Compound	System	Method	Remark	Result
the aqueous conversion of [WO(C2O4)3]²⁻ (pentagonal bipyramidal, singlet, ligand bound by 6 carboxyl O) to [WO2(C2HO4)2(C2O4)]²⁻ (octahedral, singlet, ligand bound by 4 carboxyl O, protonated at carboxyl O ×2)	balanced by liquid water; ligand, in any protonation state: oxalate	ωB97M-V/SMD//B3LYP-D4 with no outer waters	not checked against measurements	standard-state Gibbs free energy change (25 °C) 23.0 kJ/mol
rhombohedral bismuth telluride	rhodium atom occupying a bismuth lattice site	r²SCAN+rVV10	-	Bader charge of the Rh atom in charge state 0 0.00 e